pyrite-type platinum dibismuthide (No. 205) | r2SCAN+rVV10 | rigidity modulus 36 GPa | tensile modulus 97 GPa
TiRuO4 (Cmmm) | r2SCAN | rigidity modulus 110 GPa | tensile modulus 287 GPa
Ba$_{3}$O$_{2}$ (No. 109) | r2SCAN+rVV10 | rigidity modulus 7 GPa | tensile modulus 19 GPa
In$_{2}$SeS$_{2}$ (No. 160) | r2SCAN+rVV10 | rigidity modulus 17 GPa | tensile modulus 45 GPa
Cs2ZnSnS4 (Fddd) | r2SCAN+rVV10 | rigidity modulus 8 GPa | tensile modulus 21 GPa
Lu$_{2}$Mn$_{2}$B$_{7}$C (No. 26) | r2SCAN | rigidity modulus 196 GPa | tensile modulus 451 GPa
B4AsP3 (I-42m) | r2SCAN | rigidity modulus 164 GPa | tensile modulus 368 GPa
Ti$_{2}$Nb$_{4}$Cd$_{4}$Al$_{2}$C$_{3}$ (No. 166) | r2SCAN+rVV10 | rigidity modulus 76 GPa | tensile modulus 192 GPa
TaSbO4F2 (C2) | r2SCAN | rigidity modulus 65 GPa | tensile modulus 134 GPa
Sn$_{3}$VMo$_{3}$SbO$_{16}$ (No. 6) | r2SCAN | rigidity modulus 16 GPa | tensile modulus 37 GPa
Sr$_{23}$O$_{22}$(O$_{2}$)$_{2}$ (No. 123) | r2SCAN | rigidity modulus 51 GPa | tensile modulus 128 GPa
TiWO4 (P2/m) | r2SCAN+U | rigidity modulus 100 GPa | tensile modulus 264 GPa
Re2Se3S (P-1) | r2SCAN+rVV10 | rigidity modulus 30 GPa | tensile modulus 76 GPa
Ba$_{4}$Ir$_{6}$O$_{19}$ (No. 197) | r2SCAN | rigidity modulus 48 GPa | tensile modulus 128 GPa
Bi2Pt2AuTe4 (Pbca) | r2SCAN+D4 | rigidity modulus 25 GPa | tensile modulus 69 GPa
LiSnN (No. 186) | r2SCAN+rVV10 | rigidity modulus 29 GPa | tensile modulus 75 GPa
Sr$_{2}$SnSiN$_{4}$ (No. 4) | r2SCAN | rigidity modulus 56 GPa | tensile modulus 145 GPa
CoCu3Al4 (P4/mmm) | r2SCAN | rigidity modulus 72 GPa | tensile modulus 186 GPa
ZnCoP$_{2}$S$_{6}$ (No. 4) | r2SCAN+rVV10 | rigidity modulus 22 GPa | tensile modulus 55 GPa
Zn$_{5}$Te$_{4}$S (No. 44) | r2SCAN+rVV10 | rigidity modulus 27 GPa | tensile modulus 69 GPa
Ti2PTeS (R3m) | r2SCAN+D3 | rigidity modulus 35 GPa | tensile modulus 87 GPa
Mg$_{15}$Ti$_{16}$OsO$_{48}$ (No. 146) | r2SCAN | rigidity modulus 85 GPa | tensile modulus 221 GPa
LaMoSbO$_{6}$ (No. 2) | r2SCAN | rigidity modulus 45 GPa | tensile modulus 114 GPa
Zr3Pt2CuInSn2 (Imm2) | r2SCAN | rigidity modulus 67 GPa | tensile modulus 172 GPa